{"formula": "beta-carborundum", "case": "Cu-on-C substitution (Cu(C))", "xc": "r2SCAN with HSE06 band edges", "remark": "less sure for a partly filled d or f shell; an unsure finite-size correction; this method missed its lab check", "charge-state transition level (2+/3+) referenced to the VBM [eV]": 1.02, "charge-state transition level (2+/3+) under the CBM [eV]": 1.20}
{"formula": "O_i defect in amorphous In-Ga oxide, cation ratio In:Ga = 3:1", "case": "at the position where it settles into a peroxide moiety at charge 0, one O bridging In atoms at 2.12 and 2.24 Å, the other bridging In atoms at 2.20 and 2.28 Å", "xc": "HSE06", "remark": "a learned potential made the glass; not checked against measurements, and a related check on crystals missed; one site in one model", "charge-state transition level (2-/0) referenced to the VBM [eV]": 1.77}
{"formula": "BN", "sg": "F-43m", "case": "interstitial Ti", "xc": "r2SCAN with HSE06 band edges", "remark": "a lower state may be missing; not converged with the cell's size; less sure for a partly filled d or f shell; a charge may not be stable; the host's gap may be too narrow", "charge-state transition level (0/+) referenced to the VBM [eV]": 3.23, "charge-state transition level (0/+) under the CBM [eV]": 2.56}
{"formula": "alpha-Al2O3", "sg": "R-3c", "case": "Ba on Al's site", "xc": "DD-RSH-CAM", "remark": "a lower state may be missing; the host's gap may be too wide; this method missed its lab check", "charge-state transition level (+/2+) referenced to the VBM [eV]": 2.05, "charge-state transition level (+/2+) under the CBM [eV]": 7.93, "charge-state transition level (0/+) referenced to the VBM [eV]": 2.55, "charge-state transition level (0/+) under the CBM [eV]": 7.43, "charge-state transition level (-/0) referenced to the VBM [eV]": 2.91, "charge-state transition level (-/0) under the CBM [eV]": 7.07}
{"formula": "beta-Si3N4", "sg": "P63/m", "case": "Al on Si's site, in its lowest form at each charge", "xc": "HSE06", "remark": "not checked against measurements", "charge-state transition level (-/0) referenced to the VBM [eV]": 0.59, "pressure dependence of the (0/-1) level above E_V, d(E_T − E_V)/dP [meV/GPa]": -2, "pressure dependence of the (0/-1) level depth below E_C, d(E_C − E_T)/dP [meV/GPa]": 16}
{"formula": "m-zirconium oxide", "case": "Si-on-Zr substitution (Si(Zr)), global-minimum configuration found for each charge state", "xc": "DD-r2SCAN", "remark": "not checked against measurements", "charge-state transition level (-/0) referenced to the VBM [eV]": 5.14, "pressure dependence of the (0/-1) level above E_V, d(E_T − E_V)/dP [meV/GPa]": 15, "pressure dependence of the (0/-1) level depth below E_C, d(E_C − E_T)/dP [meV/GPa]": -13}
{"formula": "selenium adatom on free-standing single-layer 1T-HfSe2", "xc": "rev-vdW-DF2", "remark": "such values missed their lab check", "charge-state transition level (0/2+) referenced to the VBM [eV]": -0.63, "charge-state transition level (0/2+) under the CBM [eV]": 1.20, "absolute (+2/0) transition level (vacuum level = 0) [eV]": -6.32, "charge-state transition level (2-/0) referenced to the VBM [eV]": 0.87, "charge-state transition level (2-/0) under the CBM [eV]": -0.30, "absolute (0/-2) transition level (vacuum level = 0) [eV]": -4.83}
{"formula": "interstitially incorporated Al in amorphous Si2N2O", "case": "cell average, taking the minimum-energy configuration from each cell", "xc": "HSE06 on r2SCAN geometries", "remark": "not checked against measurements; a learned potential made the glass; the guest binds to a flaw of the glass in some cells; a charge between them is left out, as it didn't stay on the guest", "charge-state transition level (+/3+) referenced to the VBM [eV]": 1.17}
{"formula": "polar orthorhombic hafnium dioxide", "sg": "Pca2_1", "case": "As at an interstitial site (As(i))", "xc": "DD-RSH-CAM", "remark": "a lower state may be missing; not converged with the cell's size; this method missed its lab check", "charge-state transition level (+/3+) referenced to the VBM [eV]": 3.96, "charge-state transition level (+/3+) under the CBM [eV]": 3.14}
{"formula": "N_S in free-standing monolayer 2H-MoS2", "xc": "HSE06", "remark": "such values missed their lab check", "charge-state transition level (0/+) referenced to the VBM [eV]": -0.03, "charge-state transition level (0/+) under the CBM [eV]": 2.26, "absolute (+1/0) transition level (vacuum level = 0) [eV]": -6.41, "charge-state transition level (-/0) referenced to the VBM [eV]": 1.12, "charge-state transition level (-/0) under the CBM [eV]": 1.10, "absolute (0/-1) transition level (vacuum level = 0) [eV]": -5.26}
{"formula": "gallium monoarsenide (GaAs)", "case": "H-on-As substitution (H(As))", "xc": "r2SCAN with HSE06 band edges", "remark": "spin-orbit coupling matters here, and is left out", "charge-state transition level (0/2+) referenced to the VBM [eV]": 0.49, "charge-state transition level (0/2+) under the CBM [eV]": 0.87, "charge-state transition level (2-/0) referenced to the VBM [eV]": 1.02, "charge-state transition level (2-/0) under the CBM [eV]": 0.33}
{"formula": "cubic yttrium(III) oxide", "sg": "Ia-3", "case": "Au-on-Y substitution (Au(Y)), 24d site, 6-fold O coordination, mean distance 2.28 Å", "xc": "r2SCAN with HSE06 band edges + a polaron self-interaction correction", "remark": "spin-orbit coupling matters here, and is left out; less sure for a partly filled d or f shell; may be too deep; a charge may not be stable; the host's gap may be too narrow", "charge-state transition level (0/+) referenced to the VBM [eV]": 1.42, "charge-state transition level (0/+) under the CBM [eV]": 4.23}
{"formula": "isolated Al atom dissolved in borosilicate glass (B/Si = 4/15)", "case": "cell average, taking the minimum-energy configuration from each cell", "xc": "r²SCAN", "remark": "not checked against measurements; the glass is a bond-switching model", "charge-state transition level (+/3+) referenced to the VBM [eV]": 1.48, "charge-state transition level (0/+) referenced to the VBM [eV]": 3.87}
{"formula": "nitrogen-on-oxygen substitutional defect in InGaZnO4 (amorphous, 270 K/ps cooling)", "case": "O site originally coordinated by three Zn at 1.89, 1.95 and 2.10 Å and one In at 2.17 Å", "xc": "HSE06", "remark": "a learned potential made the glass; not checked against measurements, and a related check on crystals missed; one site in one model", "charge-state transition level (-/+) referenced to the VBM [eV]": 1.42}
{"formula": "zinc-blende Ge0.5Si0.5", "sg": "F-43m", "case": "N at an interstitial site (N(i))", "xc": "r2SCAN with HSE06 band edges", "remark": "a lower state may be missing", "charge-state transition level (0/+) referenced to the VBM [eV]": 0.32, "charge-state transition level (0/+) under the CBM [eV]": 0.77, "charge-state transition level (-/0) referenced to the VBM [eV]": 0.64, "charge-state transition level (-/0) under the CBM [eV]": 0.46}
{"formula": "monoclinic arsenic(III) selenide", "case": "N-on-Se substitution (N(Se)), Wyckoff position 4e, coordinated by 2 As at 2.41 Å on average", "xc": "DD-RSH-CAM", "remark": "this method missed its lab check", "charge-state transition level (-/+) referenced to the VBM [eV]": 0.67, "charge-state transition level (-/+) under the CBM [eV]": 1.52}
{"formula": "β-MoSi2", "sg": "P6222", "case": "interstitial H", "xc": "r2SCAN with HSE06 band edges + a hydrogenic model with r2SCAN's band mass", "remark": "an unsure finite-size correction; this method missed its lab check", "charge-state transition level (0/+) referenced to the VBM [eV]": 0.54, "charge-state transition level (0/+) under the CBM [eV]": 0.00}
{"formula": "ferroelectric lithium metatantalate", "case": "W at an interstitial site (W(i))", "xc": "HSE06", "remark": "a lower state may be missing; spin-orbit coupling matters here, and is left out; less sure for a partly filled d or f shell; an unsure finite-size correction; the host's gap is unsure; the guest may have taken a host atom's site; this method missed its lab check", "charge-state transition level (5+/6+) referenced to the VBM [eV]": 3.08, "charge-state transition level (5+/6+) under the CBM [eV]": 2.41}
{"formula": "α-calcium difluoride", "case": "As at an interstitial site (As(i))", "xc": "r2SCAN with HSE06 band edges", "remark": "a lower state may be missing; an unsure finite-size correction; the host's gap may be too narrow", "charge-state transition level (2+/3+) referenced to the VBM [eV]": 4.14, "charge-state transition level (2+/3+) under the CBM [eV]": 5.30}
{"formula": "N on Se's site beside N on Se's site in the same plane in free-standing monolayer 2H-WSe2", "xc": "HSE06", "remark": "such values missed their lab check", "charge-state transition level (-/0) referenced to the VBM [eV]": 0.97, "charge-state transition level (-/0) under the CBM [eV]": 1.10, "absolute (0/-1) transition level (vacuum level = 0) [eV]": -4.50, "charge-state transition level (2-/-) referenced to the VBM [eV]": 1.91, "charge-state transition level (2-/-) under the CBM [eV]": 0.17, "absolute (-1/-2) transition level (vacuum level = 0) [eV]": -3.57}
{"formula": "C on Sn's site in free-standing monolayer 1T-SnS2", "xc": "dielectric-dependent range-separated hybrid r2SCAN", "remark": "one charge is never the lowest in HSE06 (negative U); such values missed their lab check", "charge-state transition level (+/2+) referenced to the VBM [eV]": 1.52, "charge-state transition level (+/2+) under the CBM [eV]": 2.06, "absolute (+2/+1) transition level (vacuum level = 0) [eV]": -6.50, "charge-state transition level (0/+) referenced to the VBM [eV]": 1.04, "charge-state transition level (0/+) under the CBM [eV]": 2.55, "absolute (+1/0) transition level (vacuum level = 0) [eV]": -6.99}
{"formula": "diamond cubic Si", "sg": "Fd-3m", "case": "Pd on Si's site, net spin 1 μB at charge +1 and 0 μB at charge 0", "xc": "HSE06", "remark": "the spin is unsure", "charge-state transition level (0/+) referenced to the VBM [eV]": 0.33, "charge-state transition level (0/+) under the CBM [eV]": 0.81, "observed": "Si (Fd-3m): defect level above the valence band 0.33 eV (for Pd, donor, +/0), defect level above the valence band 0.32 eV (single crystal, for Pd, donor)"}
{"formula": "alpha-AlF3", "sg": "R-3c", "case": "C on F's site", "xc": "r2SCAN with HSE06 band edges", "remark": "an unsure finite-size correction; the host's gap may be too narrow", "charge-state transition level (2+/3+) referenced to the VBM [eV]": 2.99, "charge-state transition level (2+/3+) under the CBM [eV]": 7.52, "charge-state transition level (+/2+) referenced to the VBM [eV]": 3.61, "charge-state transition level (+/2+) under the CBM [eV]": 6.90}
{"formula": "an extra Ca atom in amorphous SiOₓ with x = 1.5", "case": "mean over cells' lowest sites", "xc": "PBEsol on r2SCAN geometries", "remark": "not checked against measurements; the glass is a bond-switching model; charge or spin leaves the guest in some cells", "charge-state transition level (0/+) referenced to the VBM [eV]": 1.46}
{"formula": "single Re-for-Zr substitution in a free-standing monolayer of beta-ZrNCl", "xc": "r2SCAN+rVV10 with spin–orbit coupling", "remark": "such values missed their lab check", "charge-state transition level (+/2+) referenced to the VBM [eV]": 0.38, "charge-state transition level (+/2+) under the CBM [eV]": 1.81, "absolute (+2/+1) transition level (vacuum level = 0) [eV]": -6.56}
{"formula": "In_Sn in free-standing monolayer 1T-SnSe2", "xc": "HSE06", "remark": "the defect holds the carrier little better than the perfect sheet does; such values missed their lab check", "charge-state transition level (+/2+) referenced to the VBM [eV]": -0.24, "charge-state transition level (+/2+) under the CBM [eV]": 1.76, "absolute (+2/+1) transition level (vacuum level = 0) [eV]": -6.82}
{"formula": "aluminium arsenide (AlAs)", "case": "Cl at an interstitial site (Cl(i))", "xc": "r2SCAN with HSE06 band edges", "remark": "a lower state may be missing", "charge-state transition level (-/+) referenced to the VBM [eV]": 1.11, "charge-state transition level (-/+) under the CBM [eV]": 0.98}
{"formula": "Ir on Pt's site beside a vacancy of S in free-standing monolayer 1T-PtS2", "xc": "HSE06", "remark": "the defect holds the carrier little better than the perfect sheet does; such values missed their lab check", "charge-state transition level (2-/-) referenced to the VBM [eV]": 3.10, "charge-state transition level (2-/-) under the CBM [eV]": -0.41, "absolute (-1/-2) transition level (vacuum level = 0) [eV]": -3.92}
{"formula": "In replacing one Sn atom in isolated 1L puckered SnSe", "xc": "HSE06", "remark": "one charge is never the lowest in HSE06 (negative U); such values missed their lab check", "charge-state transition level (0/+) referenced to the VBM [eV]": 0.71, "charge-state transition level (0/+) under the CBM [eV]": 0.89, "absolute (+1/0) transition level (vacuum level = 0) [eV]": -4.07, "charge-state transition level (-/0) referenced to the VBM [eV]": 0.61, "charge-state transition level (-/0) under the CBM [eV]": 0.99, "absolute (0/-1) transition level (vacuum level = 0) [eV]": -4.17}
{"formula": "alpha-quartz silicon(IV) oxide", "sg": "P3_221", "case": "Ir-on-Si substitution (Ir(Si))", "xc": "r2SCAN with HSE06 band edges", "remark": "spin-orbit coupling matters here, and is left out; less sure for a partly filled d or f shell; an unsure finite-size correction; a charge may not be stable; the host's gap may be too narrow", "charge-state transition level (3-/2-) referenced to the VBM [eV]": 7.11, "charge-state transition level (3-/2-) under the CBM [eV]": 0.68, "charge-state transition level (4-/3-) referenced to the VBM [eV]": 7.28, "charge-state transition level (4-/3-) under the CBM [eV]": 0.51}
{"formula": "YAl3N4", "sg": "Cm", "case": "B-on-N substitution (B(N)), ordered alloy, Wyckoff position 2a, neighbors: 2 Al + 2 Y, mean distance 1.99 Å", "xc": "G0W0 from r2SCAN + r2SCAN relaxation energies", "remark": "the host's gap may be too narrow; not converged with the cell's size; not checked against measurements", "charge-state transition level (+/2+) referenced to the VBM [eV]": 2.44, "charge-state transition level (0/+) referenced to the VBM [eV]": 2.63, "charge-state transition level (-/0) referenced to the VBM [eV]": 3.70}
{"formula": "germanium (Ge)", "case": "F at a substitutional site (F(Ge))", "xc": "HSE06", "remark": "an unsure finite-size correction; not converged with the cell's size; spin-orbit coupling matters here, and is left out; a charge may not be stable; this method missed its lab check", "charge-state transition level (-/0) referenced to the VBM [eV]": 0.39, "charge-state transition level (-/0) under the CBM [eV]": 0.37, "charge-state transition level (2-/-) referenced to the VBM [eV]": 0.51, "charge-state transition level (2-/-) under the CBM [eV]": 0.25, "charge-state transition level (3-/2-) referenced to the VBM [eV]": 0.65, "charge-state transition level (3-/2-) under the CBM [eV]": 0.11}